compound & system & functional & Hirshfeld partial charge on the SiH3 unit [e] & q_Hirshfeld(O) [e] & integrated spin density on the SiH3 fragment (Hirshfeld partitioning) & spin population (Hirshfeld) of the oxygen atom \\
\hline
gaseous SiH3O & name: siloxy radical & ωB97X-D3(BJ) & 0.21 & -0.21 & 0.13 & 0.87 \\